DFT-HSE06 predicts that F on O's site next to interstitial H in HfO2 (space group Pca21) (charge -1, spin 1/2, on the O site with 3 Hf at a mean 2.10 Å, about C1 symmetry, nucleus: O with 3 Hf at 2.04 to 2.14 Å and 1 H at 2.31 Å, 2.14 Å from the atom with the most spin) (remark: this charge is never the stable one; the electron may be partly the host's own) has a net p spin on the atom (in its PAW sphere) of 0.020 electrons.
DD-PBE0 on HSE06 geometries gives Cl on O's site next to Ga on Al's site in alpha-Al2O3 (space group R-3c) (charge 0, spin 1/2, about C1 symmetry, nucleus: Cl with 3 Al at 2.13 to 2.23 Å and 1 Ga at 2.43 Å, part of the defect, 2.43 Å from the atom with the most spin) (remark: this charge is never the stable one; the isotropic part lacks core polarization) an isotropic ³⁵Cl hyperfine coupling a of 35.8 MHz and an axial ³⁵Cl hyperfine coupling b (A∥ = a + 2b) of 4.86 MHz.
LAK on r2SCAN geometries gives an O atom (bonded to 1 Ga and 3 Zn; to 1 Ga and 2 Zn without the defect; 3.58 Å from the defect) at an O vacancy (charge +2; the missing O was bonded to 2 Ga and 1 Zn; nearest metals Ga at 2.3 Å, Zn at 2.3 Å, Ga at 2.4 Å, Ga at 3.1 Å and Ga at 3.4 Å) in gallium zinc oxide (amorphous, 2 Ga per 1 Zn) (remark: such values missed their lab check; a learned potential made the glass) a quadrupole coupling C_Q of ¹⁷O of 3.24 MHz.
ωB97M-V//ωB97X-D3(BJ) gives the gas-phase reaction MoO2(NH2)Br + NH3 → MoO2(NH2)2 + HBr a Eckart tunneling factor at the highest transition state (100 °C) of 1, a Eckart tunneling factor at the highest transition state (200 °C) of 1, a Eckart tunneling factor at the highest transition state (300 °C) of 1 and a Eckart tunneling factor at the highest transition state (400 °C) of 1.
DFT-PBEsol gives layered hexagonal (held flat) AlN with Be on 16.7% of the cation sites and Ti on 16.7% of the cation sites (stress-free, one quasi-random Al32Be8Ti8N48 cell) (remark: not checked against measurements) an energy relative to the wurtzite phase of 104.4 meV per formula unit.
DFT-HSE06 gives a Be-on-Ga substitution in beta-Ga2O3 (space group C2/m) (charge +1, spin 1, on the Ga site with 4 O at a mean 1.84 Å, about C1 symmetry, nucleus: O with 3 Ga at 1.87 to 1.99 Å, 4.65 Å from the atom with the most spin) (remark: a lower, rearranged state exists) an isotropic ¹⁷O hyperfine coupling a of -23.6 MHz, an axial ¹⁷O hyperfine coupling b (A∥ = a + 2b) of -18.0 MHz, a quadrupole coupling eQVzz/h of ¹⁷O of 1.66 MHz, a field-gradient asymmetry η of 0.02, a net spin on the atom (in its Voronoi cell) of 0.211 electrons and a net s spin on the atom (in its PAW sphere) of 0.007 electrons.
DFT-r2SCAN gives Mo at the coincidence-site interface formed by Ir(111) and wurtzite-type AlN(000-1) with N termination (one solute atom per 0.77 nm², with AlN strained 1% and 1% to fit a 4:3 surface-cell match at 30° rotation) (remark: not checked against measurements; an idealized interface, with no sites tried inside the AlN; the fracture surfaces are metastable; includes a transfer of charge that parted faces wouldn't have) a free-surface segregation energy from a substitutional site in bulk Ir (negative if bound) (solute on the AlN fracture surface) of -0.19 eV.
r2SCAN+rVV10 predicts that Sc,W-codoped polar orthorhombic HfO2 (Pca2₁) with 12.5% Sc and 6.25% W on the cation sites (cell and ions relaxed to zero stress, single Hf26Sc4W2O64 SQS cell) has a mean Born effective charge of Sc of 4.05 e, a mean Born effective charge of Hf of 5.23 e, a mean Born effective charge of W of 6.63 e and a mean Born effective charge of O of -2.59 e.
DFT-PBEsol gives randomly placed Ar atoms on Si sites in TiSi2 (space group Fddd) (concentration 9% on the silicon sublattice, 6.2 per 100 sites overall) (remark: many defects may have changed form on relaxing) a typical distance from Ar to the nearest Ar of 2.81 Å, a typical distance from Ar to the nearest Ti of 2.53 Å, a typical distance from Ar to the nearest Si of 2.82 Å, a typical distance from Ti to the nearest Ti of 3.14 Å, a typical distance from Ti to the nearest Si of 2.53 Å and a typical distance from Si to the nearest Si of 2.49 Å.
DFT-r2SCAN predicts that a Zn atom (with a share of the trapped electrons; neighbours O at 1.92, 1.97 and 1.97 Å; nearest metal In at 2.80 Å; 4.25 Å from the defect) at interstitial H (charge -1; as a hydroxyl; nearest metals Zn at 2.5 Å, In at 2.7 Å, Zn at 2.7 Å, Zn at 2.8 Å and In at 3.1 Å) in amorphous indium gallium zinc oxide with an atomic ratio of In:Ga:Zn = 2:1:3 (remark: a learned potential made the glass; metals trap two of the electrons, and in HSE06 such forms are almost never as stable as charge +1; includes a lasting rearrangement of the glass) has a gain of s electrons in the atom's sphere (relative to the same atom without the defect) of 0.05.
HSE06 on r2SCAN geometries predicts that an O atom (bonded to 3 In and 1 Zn at 1.95 to 2.28 Å) in indium zinc oxide (amorphous, 2 In per 1 Zn) (quenched structure 3, no defects) (remark: such values missed their lab check; a learned potential made the glass) has a quadrupole coupling C_Q of ¹⁷O of -1.23 MHz.
r2SCAN+rVV10 gives a C atom (in CO; bonded to O, and to Pt of the surface) of the adsorbed product of the step Ru(dmbd)(CO)3 → Ru(dmbd)(CO)2* + CO* (dmbd = 2,3-dimethylbutadiene) on Pt(111) surface with a 1/4 ML (2×2) oxygen overlayer in fcc hollow sites (surface coverage 0.94 nm⁻²) (remark: the program warned about the relaxation's electronic state; the product may have lower forms) a bond length C-O of 1.14 Å, a bond length C-Pt (to the surface) of 1.84 Å and a height above the adsorbate-free surface's top heavy atom of 0.8 Å.
DFT-r2SCAN predicts that an O atom (bonded to 4 Zn; 3.07 Å from the defect) at an O vacancy with one H 4.2 Å away (charge -1; as H on metal; the missing O was bonded to 1 Ga and 3 Zn; the metals nearest to the vacant site are Zn at 1.4 Å, Zn at 1.4 Å, Zn at 1.6 Å, Zn at 3.4 Å and Zn at 3.4 Å) in amorphous indium gallium zinc oxide with an atomic ratio of In:Ga:Zn = 1:3:6 (remark: not checked against measurements; a learned potential made the glass; metals trap two of the electrons, and in HSE06 such forms are almost never as stable as charge +1; without the cell's charged background, about 0.2 eV higher per unit of positive charge; with the core hole its sign may differ) has an initial-state O 1s binding-energy shift (relative to its element's mean in the defect-free film) of -0.17 eV and an initial-state O 1s binding-energy shift (relative to the same atom without the defect) of 0.09 eV.
DFT-r2SCAN gives an In atom (bonded to 6 O; 3.89 Å from the defect) at an O vacancy holding one H (charge +1; as H on metal; the missing O was bonded to 3 In; nearest metals In at 1.9 Å, In at 2.0 Å, In at 2.1 Å, In at 3.6 Å and In at 3.7 Å) in amorphous In-Zn oxide (In:Zn = 5:1) (remark: not checked against measurements; a learned potential made the glass; without the cell's charged background, about 0.2 eV higher per unit of positive charge; with the core hole its sign may differ) an initial-state In 1s binding-energy shift (relative to its element's mean in the defect-free film) of -0.15 eV and an initial-state In 1s binding-energy shift (relative to the same atom without the defect) of -0.05 eV.
DD-r2SCAN predicts that interstitial O next to interstitial O in β-Si3N4 (space group P63/m) (net spin 0 μB at charge -2 and 1 μB at charge -3, in a metastable form at charge -2) (remark: one charge is never the lowest (negative U); the pair isn't bound at some charges) has a mass-weighted displacement ΔQ between the charge states (-2/-3) of 4.12 amu^½ Å and a largest displacement of an atom between the charge states (-2/-3) of 0.50 Å.
HSE06+D3(BJ) gives the (V_N + F) complex near the h-BN/monolayer-MoS2 interface (1.8 Å into the h-BN from interface 1) (remark: one site in one model) a net spin moment (charge state +1) of 1 μB, a length of the F atom's shortest bond, to B (charge state +1) of 1.510 Å, an intrinsic atomic orbital (IAO) charge of the F atom (charge state +1) of -0.16 e and a largest Hirshfeld spin of one atom, on B (charge state +1) of 0.50 μB.
PBEsol on r2SCAN geometries predicts that Sn migration by the vacancy mechanism in Ti2AlC (space group P63/mmc) (on Al's site, paired with a vacancy of Al) (remark: the same calculation in r2SCAN missed its lab check) has an activation energy of diffusion at a fixed vacancy concentration of 0.73 eV.
B3LYP-D4/C-PCM predicts that the fourth transition state in the aqueous cleavage of the Sc-O bond of Sc(OH)2(H2O)-OSi(OH)3 (a cluster model of a silicate of Sc) by H2O2 (keeping its O-O bond) (3 further explicit waters, etchant at 1 mol/L, a path on which the metal first binds the new group; at this point: Sc-O breaks) has a Sc-O distance (bond to the leaving group) of 3.005 Å and a magnitude of the imaginary frequency of 59 cm-1.
RPBE//rev-vdW-DF2 predicts that the reaction Mo(N(CH3)2)4* → Mo(N(CH3)2)3* + N(CH3)2* on Mo/Si-terminated tetragonal MoSi2(110) (remark: this method puts whole depositions too far uphill) has a reaction energy (each species adsorbed separately) of -1.18 eV.
PBEsol on r2SCAN geometries predicts that a recoiling Sb atom in GaSb (space group F-43m) (bonded to 4 Ga, 144-atom cell at 0 K, kicked along [1 0.08 0.09], 55° from pointing at a bonded neighbour, on a line that passes 1.6 Å from the Ga atom 4.8 Å ahead, one trajectory after a recoil of 13.1 eV) (remark: not checked against measurements; the atoms were still rearranging at a trajectory's end) has an energy stored in the relaxed damage of 1.22 eV.
DFT-HSE06 gives t-ZrO2 (P42/nmc) with 1.56% C on the anion sites and 1.56% compensating O vacancies (per O site) (no applied stress or strain, modeled with a Zr32CO62 cell) (remark: not checked against measurements) a calculated band gap (counting any defect levels) of 3.91 eV.
ωB97X-D3(BJ) gives the transition state for the gas-phase abstraction reaction Ta(CH3)3Cl2 + Cl → Ta(CH2)(CH3)2Cl2 + HCl (on the S = 1/2 spin surface) a magnitude of the imaginary frequency of 699 cm-1, a Ta-Cl distance (additional bond between the two reactants) of 3.17 Å, a Ta-Cl Mayer bond order (additional bond between the two reactants) of 0.24, a total Hirshfeld charge on the first reactant's atoms of 0.14 e and a net spin population on the first reactant's atoms of 0.67.
ωB97X-D3(BJ) gives the reactant complex of the gas-phase protolysis Pt(MeCp)(CH3)F2 + HF → Pt(MeCp)F3 + CH4 (in the singlet electronic state) a Pt-C distance (bond that the reaction breaks) of 2.04 Å, a Pt-C Mayer bond order (bond that the reaction breaks) of 0.92, a H-F distance (bond that the reaction breaks) of 0.98 Å, a H-F Mayer bond order (bond that the reaction breaks) of 0.83, a Pt-F distance (bond that the reaction forms) of 3.48 Å and a Pt-F Mayer bond order (bond that the reaction forms) of 0.05.
optB88-vdW on rev-vdW-DF2 geometries gives an ordered monolayer of the aminosilane C10H12F5NSi (O-H* + R-SiMe2(NMe2) → O-SiMe2R* + HNMe2, R = pentafluorophenyl) on hydroxylated (0001) surface of α-quartz SiO2 (geminal silanols, 9.7 OH/nm²) (molecular coverage 2.44 nm⁻², 2 per periodic cell) (remark: this kind of calculation missed its lab check; such changes were mostly too negative) a change in work function on coating (the step in the vacuum level, with no band bending) of -0.09 eV.
r2SCAN+rVV10 predicts that ZrO2:(Sc,H) in the polar Pca2₁ phase, 3.12% cation-site Sc and 1.56% anion-site H (cell and ions relaxed to zero stress, single Zr31ScO63H SQS cell) (remark: not checked against measurements) has a lattice constant a of 5.265 Å, a lattice constant b of 5.059 Å and a lattice constant c of 5.084 Å.
HSE06-D3(BJ)//r2SCAN+rVV10 predicts that the reaction OH* + HCOOH → O2CH* + H2O (surface group's replacement) on hydroxylated ZnO (wurtzite) (0001), 5.6 bridging OH/nm^2 (A = 1.08 nm² per surface cell) (remark: not checked against measurements; the polar slab has an unscreened field; the product isn't quite the equation's) has a reaction energy (from the separated reactants to the separated products) of -1.09 eV, a reaction energy (from the separated reactants to the adsorbed products, before desorption) of -2.22 eV and a desorption energy of the gaseous product of 1.13 eV.
DFT-r2SCAN predicts that ZnTe (space group F-43m) doped with 5.6×10²⁰ cm⁻³ Cu occupying 3.12% of the Zn sublattice (without spin-orbit coupling, r2SCAN+rVV10 cell size and shape kept as before doping, periodically spaced neutral dopants) (remark: not checked against measurements) has a band velocity relative to the undoped band's (corrected for the array's band folding, at the Fermi surface) of 0.92, a spectral weight kept by the unfolded band (at the Fermi surface) of 74 %, a share of the band on Cu (at the Fermi surface) of 15 % and a share of the band on the replaced atom before doping (at the Fermi surface) of 0.5 %.
DFT-r2SCAN predicts that an In atom (bonded to 5 O; 3.09 Å from the defect) at an O vacancy with one H 2.2 Å away (charge -1; as H on metal; the missing O was bonded to 4 Zn; the metals nearest to the vacant site are Zn at 1.6 Å, Zn at 1.6 Å, Zn at 1.9 Å, Zn at 2.3 Å and Zn at 3.4 Å) in indium zinc oxide (amorphous, 1 In per 5 Zn) (remark: not checked against measurements; a learned potential made the glass; it may ionize in a larger cell; metals trap two of the electrons, and in HSE06 such forms are almost never as stable as charge +1; without the cell's charged background, about 0.2 eV higher per unit of positive charge; with the core hole its sign may differ) has an initial-state In 1s binding-energy shift (relative to its element's mean in the defect-free film) of -0.15 eV and an initial-state In 1s binding-energy shift (relative to the same atom without the defect) of -0.07 eV.
harmonic transition-state theory on rev-vdW-DF2 predicts that the reaction Al(CH3)3Cl* → Al(CH3)3* + Cl* on Rh(100) (remark: this method missed its lab check on barriers; further bonds break past the saddle) has a log10 of the forward rate constant in s⁻¹ (200 °C) of 9.9, a log10 of the forward rate constant in s⁻¹ (300 °C) of 10.5, a log10 of the forward rate constant in s⁻¹ (400 °C) of 10.8 and a log10 of the backward rate constant in s⁻¹ (300 °C, per site at unit coverages) of -0.1.
DFT-HSE06 predicts that a Ga vacancy near the interface of Al2SiO5 on GaN(0001) (3.5 Å into the GaN from interface 1, the Ga face, (0001), of GaN against Al2SiO5, at a site bonded to 4 N) (remark: one site in one model; this method missed its lab check) has an isotropic N-14 hyperfine coupling of the atom with the most spin (charge state -1) of 19.1 MHz.
PBEsol ΔSCF on r2SCAN+rVV10 geometries gives a Zn atom (in C2H5Zn; bonded to C, and to O of the surface) of the adsorbed product of the step O-H* + ZnEt2 → O-ZnEt* + C2H6 on Si0.5Ge0.5(100) with every Si–Ge dimer saturated by OH (on Si) and H (on Ge), adjacent dimers in a row oppositely oriented (surface coverage 0.82 nm⁻²) (remark: not checked against measurements; one random arrangement of the alloy; the product may have lower forms) a core-level Zn 2p3/2 binding-energy shift (relative to Zn bonded to 2 C in gaseous ZnEt2) of -0.95 eV.
transition-state theory with Eckart tunneling on ωB97M-V//ωB97X-D3(BJ) predicts that the gas-phase protolysis WO2ClI + HI → WO2I2 + HCl (remark: this method missed its lab check on rates) has a log10 of the reaction probability per collision (100 °C, high-pressure limit) of -13.9, a log10 of the reaction probability per collision (200 °C, high-pressure limit) of -11.9, a log10 of the reaction probability per collision (300 °C, high-pressure limit) of -10.6 and a log10 of the reaction probability per collision (400 °C, high-pressure limit) of -9.6.